Calculated properties

Formula	Space group	Theory	Onset of direct absorption at 1 per μm [eV]	Calculated onset above band gap [eV]	Onset of direct absorption at 10 per μm [eV]	Direct absorption at 589 nm [per μm]	Efficiency of an ideal solar cell 0.5 μm thick by direct absorption [%]
Br12CdMn5	C2/m	r2SCAN+U+rVV10 shifted to the HSE06 gap	4.67	0.53	5.45	0.00	0.0
Cl8CsGa2K	R-3	r2SCAN+rVV10 shifted to the HSE06 gap	6.27	0.04	6.67	0.00	0.0
tetragonal K2SnCl6	P4/mnc	r2SCAN+rVV10 shifted to the HSE06 gap	4.35	0.32	4.89	0.00	0.0
CsYP2O7 (cesium yttrium diphosphate)	P21/c	r2SCAN shifted to the HSE06 gap	7.97	1.03	8.19	0.00	0.0
Cl8Fe2KLi	C2/m	r2SCAN+U+rVV10 shifted to the HSE06 gap	3.62	0.08	3.83	0.00	0.8
Bi2NiTiO6	R3	r2SCAN+U shifted to the HSE06 gap	3.92	0.16	4.06	0.00	0.1
C10H20O2Si	P-1	r2SCAN+rVV10 shifted to the HSE06 gap	6.93	0.18	8.49	0.00	0.0
CaO8P2Sr2	R-3m	r2SCAN shifted to the HSE06 gap	7.79	0.38	8.18	0.00	0.0
C16H12ClNO3	P-1	r2SCAN+rVV10 shifted to the HSE06 gap	3.48	0.07	4.28	0.00	0.8
PbRbS4Ta	P21/m	r2SCAN+rVV10 shifted to the HSE06 gap	3.44	0.14	3.60	0.00	1.4
C13H9ClN2O2	P21	r2SCAN+rVV10 shifted to the HSE06 gap	2.96	0.12	3.05	0.00	4.9
F4HgSr	P4/mmm	r2SCAN shifted to the HSE06 gap	5.34	1.05	5.65	0.00	0.0
As2CsO8Pa	P-3m1	r2SCAN shifted to the HSE06 gap	5.23	0.52	5.38	0.00	0.0
Ca3V2O8	R-3m	r2SCAN shifted to the HSE06 gap	5.28	0.24	5.35	0.00	0.0
C14H19NO5	P1	r2SCAN+rVV10 shifted to the HSE06 gap	4.63	0.01	4.63	0.00	0.0
Cl6CsNaPb	P312	r2SCAN+rVV10 shifted to the HSE06 gap	3.22	0.14	3.46	0.00	2.7